Computed values

| compound | symmetry | case | functional | remark | result |
|---|---|---|---|---|---|
| Hg3S2Te | P3m1 | - | r2SCAN+rVV10 | - | calculated E_LUMO − E_HOMO 0.000 eV |
| orthorhombic cadmium diphosphide (010) | - | thickness t = 11.0 Å | r²SCAN | - | mean nearest-neighbor separation 2.312 angstrom; film thickness (nucleus to nucleus) 10.12 angstrom; shortest interatomic contact 2.160 angstrom |
| ordered TaW0.5Mo0.5N2 | P-6m2, no. 187 | lead at the tungsten position (Pb_W), 1 of 4 replaced | PBEsol | doubtful: it includes the strain energy of another functional's geometry | substitution energy 6.63 eV |
| defect stannite zinc indium selenide | - | - | PBE+D3 | doubtful: it includes the strain energy of another functional's geometry | E_f -0.63 eV per atom |
| ordered In0.5Al0.5As0.75Sb0.25 | R3m, no. 160 | neutral antimony monovacancy (V_Sb), pure-element reservoirs, 32-atom supercell | PBEsol | - | energy of formation 1.45 eV |
| 1T-chromium ditelluride | - | two-dimensional crystal, 2L | LDA | - | work function 5.25 eV |
| Sn3Si5 | Amm2 | - | LDA | - | V/N 24.0 Å3/atom |
| CuClBr | Cm, no. 8 | two-dimensional crystal, 2L | PBE+D3(BJ) | doubtful | work function 6.50 eV |
| LaNiSi2 (001) | Cmcm, no. 63 | thickness t = 4.1 Å | PBE | - | work function 3.66 eV |
| MoN (molybdenum mononitride) | P63/mmc, no. 194 | neutral carbon at an interstitial site (C_i), 32-atom supercell at -1% (0001) epitaxial strain | PBE | - | D(E) averaged from about 0.4 eV below to about 0.4 eV above E_F 0.385 states/eV per atom |
| Hf2ZrSe6 | - | tantalum at the hafnium position (Ta_Hf) in a sheet, 25% Ta-doped | PBEsol | - | work function 5.23 eV |
| zincblende Sn0.5Ge0.5 | - | indium at the tin position (In_Sn), 1 of 16 replaced | SevenNet-0 (machine-learned potential) | - | substitution energy 0.02 eV |
| Ru2CuAl (100) | Pmn21, no. 31 | thickness t = 8.6 Å | PW91 | doubtful: it includes the strain energy of another functional's geometry | surface energy γ 1.51 J/m2 |
| HfGe2N4 | Fd-3m, no. 227 | - | r²SCAN | - | crystal density 8.136 g/cm³; mean nearest-neighbor separation 2.029 angstrom; lattice constant a 8.527 angstrom; average distance between Ge and its 4 nearest neighbours 2.028 angstrom; average distance between Hf and its 4 nearest neighbours 2.036 angstrom |
| Li2RuSb2 (010) | Cmcm, no. 63 | thickness t = 14.0 Å | PBEsol | - | D(E) averaged from about 0.2 eV below to about 0.2 eV above E_F 0.430 states/eV per atom |
| rocksalt lutetium bismuthide (001) | Fm-3m, no. 225 | thickness t = 9.2 Å | LDA | doubtful: it includes the strain energy of another functional's geometry | surface energy γ 0.69 J/m2 |